formula & space group & case & method & remark & result \\
\hline
intermetallic Mg3GaSn4 & Pmmm & Si(Ga), 1 out of 4 & r2SCAN & - & D(E) averaged from about 0.4 eV below to about 0.4 eV above E_F 0.408 states/eV per atom \\
Al10Hg2NbTaTi2 & Pmm2 & dopants on mutually distant sites & HISS+SOC & - & D(E) averaged from about 0.4 eV below to about 0.4 eV above E_F 0.358 states/eV per atom \\
intermetallic CoPtAl2 & P21 & - & r²SCAN+rVV10 & - & D(E) averaged from about 0.4 eV below to about 0.4 eV above E_F 0.289 states/eV per atom; spin polarization around the Fermi energy -22.35 %; maximum local spin moment 1.211 Bohr magnetons; mixing energy relative to PtAl and CoAl in the P213 structure -27.18 meV/atom \\
intermetallic ScHfAl4 & F-43m & V(Hf)^×, 48-atom simulation cell & BEEF-vdW & - & D(E) averaged from about 0.4 eV below to about 0.4 eV above E_F 0.450 states/eV per atom \\
cobalt aluminum silicide (Co2AlSi2) & P-3m1 & Pt(Co), 1 out of 12 & PBEsol & - & D(E) averaged from about 0.4 eV below to about 0.4 eV above E_F 0.290 states/eV per atom \\
YAg5 & F-43m & Pt substituting for Ag (6-fold site), 1 in 20 & r2SCAN & - & D(E) averaged from about 0.4 eV below to about 0.4 eV above E_F 0.460 states/eV per atom \\
intermetallic MnAu5Zn2 & Pbam & V(Au)^× (site 1 of 3), 32-atom simulation cell & LDA & - & D(E) averaged from about 0.4 eV below to about 0.4 eV above E_F 0.406 states/eV per atom; spin polarization around the Fermi energy -23.22 %; net spin magnetisation per cell 15.74 Bohr magnetons; maximum local spin moment 3.956 Bohr magnetons \\
intermetallic TiCoPtAl & I-4m2 & Zr(Ti), 1 out of 8 & HSE06 & doubtful: the average over energy may be far from the value at the Fermi level itself, and can even change the other way & D(E) averaged from about 0.4 eV below to about 0.4 eV above E_F 0.127 states/eV per atom \\
intermetallic TiMoAuAl & Pmmm & - & SCAN+rVV10 & - & D(E) averaged from about 0.4 eV below to about 0.4 eV above E_F 0.620 states/eV per atom \\
intermetallic La7Ir3 & P63mc & Ir(i)^×, 40-atom simulation cell & HSE06 & - & D(E) averaged from about 0.4 eV below to about 0.4 eV above E_F 0.832 states/eV per atom \\
silver gallium selenide (AgGa2Se4) & P-42m & - & r²SCAN+SOC & - & D(E) averaged from about 0.4 eV below to about 0.4 eV above E_F 0.419 states/eV per atom \\
CaIr2Zn4 & I4/mmm & - & HSE06 & - & D(E) averaged from about 0.4 eV below to about 0.4 eV above E_F 0.384 states/eV per atom \\
intermetallic Ni2Ag2Cu2Al9 & P3m1 & - & r2SCAN & - & D(E) averaged from about 0.4 eV below to about 0.4 eV above E_F 0.221 states/eV per atom \\
tin germanide (SnGe13) & Imm2 & V(Ge)^× (site 1 of 7), 28-atom simulation cell & r2SCAN & - & D(E) averaged from about 0.4 eV below to about 0.4 eV above E_F 0.146 states/eV per atom \\
intermetallic Ba2PdAu3Zn4 & P-4m2 & Hg(Au) (4-fold site), 1 out of 12 & PBEsol & - & D(E) averaged from about 0.4 eV below to about 0.4 eV above E_F 0.483 states/eV per atom \\
AlB2-type MgB2 & P6/mmm & - & LDA & - & D(E) averaged from about 0.4 eV below to about 0.4 eV above E_F 0.220 states/eV per atom \\
As5BiY6 & C2/m & - & PBEsol & - & D(E) averaged from about 0.4 eV below to about 0.4 eV above E_F 0.155 states/eV per atom; G_VRH 48.72 GPa; E_VRH 120.9 GPa; ν_VRH 0.241; v_L (polycrystal) 4.783 km s⁻¹; aggregate shear-wave velocity V_S 2.794 km s⁻¹ \\
orthorhombic copper germanium selenide & - & Zn(Cu), doped with 10% zinc & HSE06 & - & D(E) averaged from about 0.4 eV below to about 0.4 eV above E_F 0.094 states/eV per atom \\
intermetallic Ta2VFe3 & R-3m & neutral vanadium-on-iron antisite, 24-atom simulation cell & PBEsol & - & D(E) averaged from about 0.4 eV below to about 0.4 eV above E_F 1.201 states/eV per atom; spin polarization around the Fermi energy -6.98 %; net spin magnetisation per cell 7.536 Bohr magnetons; maximum local spin moment 0.766 Bohr magnetons \\
intermetallic TaPtZn2 & P4mm & Mn(Ta), 1 out of 8 & r²SCAN+rVV10 & - & D(E) averaged from about 0.4 eV below to about 0.4 eV above E_F 0.340 states/eV per atom; spin polarization around the Fermi energy -0.91 %; net spin magnetisation per cell 2.751 Bohr magnetons; maximum local spin moment 3.559 Bohr magnetons \\
silver rhodium fluoride (AgRhF5) & C2/c & V(F)^× (site 2 of 3), 28-atom simulation cell & optPBE-vdW & - & D(E) averaged from about 0.4 eV below to about 0.4 eV above E_F 0.690 states/eV per atom; spin polarization around the Fermi energy -26.79 %; net spin magnetisation per cell 2.841 Bohr magnetons; maximum local spin moment 0.450 Bohr magnetons \\
intermetallic PdAu2In4 & P-1 & - & LDA & - & D(E) averaged from about 0.4 eV below to about 0.4 eV above E_F 0.333 states/eV per atom \\
intermetallic Mg2AuIn & P4/mmm & V(Au)^×, 32-atom simulation cell & optB88-vdW & - & D(E) averaged from about 0.4 eV below to about 0.4 eV above E_F 0.347 states/eV per atom \\
intermetallic ScZr9In2 & P4/mmm & Sc(In)^×, 24-atom simulation cell & LDA & - & D(E) averaged from about 0.4 eV below to about 0.4 eV above E_F 1.241 states/eV per atom \\
W2RuNi & P4/mmm & - & HSEsol & - & D(E) averaged from about 0.4 eV below to about 0.4 eV above E_F 0.426 states/eV per atom \\
tantalum vanadium molybdenum carbide (TaVMoC2) & R3m & neutral vanadium-on-molybdenum antisite, 35-atom simulation cell & r2SCAN & - & D(E) averaged from about 0.4 eV below to about 0.4 eV above E_F 0.574 states/eV per atom \\
intermetallic MgLa3In12 & P4/mmm & - & N12 & - & D(E) averaged from about 0.4 eV below to about 0.4 eV above E_F 0.521 states/eV per atom \\
hafnium molybdenum nitride (HfMo2N3) & P6322 & O(i)^×, 36-atom simulation cell & r2SCAN & - & D(E) averaged from about 0.4 eV below to about 0.4 eV above E_F 0.320 states/eV per atom \\
lanthanum rhodium phosphide (La3Rh9P2) & P-3m1 & Rh(P)^×, 28-atom simulation cell & PBEsol & - & D(E) averaged from about 0.4 eV below to about 0.4 eV above E_F 0.829 states/eV per atom \\
L12 AuCu3 & - & Ca(Cu), 1 out of 24 & r²SCAN+SOC & - & D(E) averaged from about 0.4 eV below to about 0.4 eV above E_F 0.296 states/eV per atom \\
W3Ni2N & P4132 & P substituting for N, 1 in 4 & HSE06 & - & D(E) averaged from about 0.4 eV below to about 0.4 eV above E_F 0.420 states/eV per atom \\
Sc3HfC2S2 & P3m1 & Se substituting for S (next to 3 Hf and 3 Sc), 1 in 8 & PBEsol & - & D(E) averaged from about 0.4 eV below to about 0.4 eV above E_F 0.263 states/eV per atom \\